First-principles data

- gas-phase ligand exchange Ir(hfac)(CO)2 + SiH2Cl2 → IrCl(CO)2 + SiH2ClOC(CF3)(CHC(CF3)(O)), hfac: hexafluoroacetylacetonate: ωB97X-D3(BJ) length of the reacting Ir–O bond in the first reactant 2.05 angstrom, Mayer bond order of the first reactant's reacting iridium–oxygen bond 0.88, Ir Hirshfeld charge (first reactant) 0.10 e, d(Si–Cl) of the reacting bond in the second reactant 2.04 angstrom, BO_Mayer(Si–Cl) of the reacting bond in reactant 2 1.18, Hirshfeld charge at the Si center of the second reactant 0.35 e
- gas-phase acac/silyl exchange Ir(acac)(cod) + SiH2Cl2 → Ir(SiHCl2)(cod) + Hacac, Hacac: acetylacetone (enol), acac: acetylacetonate, cod: 1,5-cyclooctadiene: ωB97X-D3(BJ) length of the reacting Ir–O bond in the first reactant 2.06 angstrom, Mayer bond order of the first reactant's reacting iridium–oxygen bond 0.87, Ir Hirshfeld charge (first reactant) 0.20 e, d(H–Si) of the reacting bond in the second reactant 1.47 angstrom, BO_Mayer(H–Si) of the reacting bond in reactant 2 0.94